r2SCAN, with independent particles predicts that SrAg2Sn2 [I4/mmm] has a film's extinction coefficient k at 248 nm of 2.14 and a film's refractive index n at 248 nm of 1.29. r2SCAN+D4, with independent particles predicts that ikunolite (Bi4S3) [R-3m] has a film's extinction coefficient k at 248 nm of 2.87 and a film's refractive index n at 248 nm of 1.12. r2SCAN+rVV10, with independent particles predicts that Sc2Rh5ZnB2 [P4/mbm] has a film's extinction coefficient k at 248 nm of 2.44 and a film's refractive index n at 248 nm of 2.21. r2SCAN, with independent particles gives ScTiO [P4/nmm] a film's extinction coefficient k at 248 nm of 1.92 and a film's refractive index n at 248 nm of 1.48. r2SCAN+D4, with independent particles predicts that Sb8Se3 [R-3m] has a film's extinction coefficient k at 248 nm of 2.42 and a film's refractive index n at 248 nm of 1.03. r2SCAN+rVV10, with independent particles gives gray arsenic [R-3m] a film's extinction coefficient k at 248 nm of 2.94 and a film's refractive index n at 248 nm of 1.55. r2SCAN, with independent particles predicts that Sc3PtCu2 [P-3m1] has a film's extinction coefficient k at 248 nm of 2.18 and a film's refractive index n at 248 nm of 2.45. r2SCAN, with independent particles predicts that YPtSi [Pnma] has a film's extinction coefficient k at 248 nm of 1.99 and a film's refractive index n at 248 nm of 2.33. r2SCAN+U with the gap of HSE06, with independent particles predicts that MgHfBr6 [R3] has a film's extinction coefficient k at 248 nm of 0.98 and a film's refractive index n at 248 nm of 2.44. r2SCAN with the gap of HSE06, with independent particles gives barium bismuth niobate (BaBi2Nb2O9) [Fmm2] a film's extinction coefficient k at 248 nm of 0.21 and a film's refractive index n at 248 nm of 3.10. r2SCAN+U with the gap of HSE06, with independent particles predicts that BiMnAlO5 [Pbam] has a film's extinction coefficient k at 248 nm of 0.85 and a film's refractive index n at 248 nm of 2.70. r2SCAN, with independent particles gives FeIr4 [I4/m] a film's extinction coefficient k at 248 nm of 3.10 and a film's refractive index n at 248 nm of 1.28. r2SCAN, with independent particles predicts that full-Heusler Co2FeGe has a film's extinction coefficient k at 248 nm of 1.80 and a film's refractive index n at 248 nm of 2.14. r2SCAN, with independent particles gives Ga7Pb2 [P-31m] a film's extinction coefficient k at 248 nm of 2.83 and a film's refractive index n at 248 nm of 0.32. r2SCAN, with independent particles gives Hf2ZnN [P63/mmc] a film's extinction coefficient k at 248 nm of 1.43 and a film's refractive index n at 248 nm of 1.65. r2SCAN, with independent particles gives FeCo4Ga [C2/m] a film's extinction coefficient k at 248 nm of 1.93 and a film's refractive index n at 248 nm of 1.45.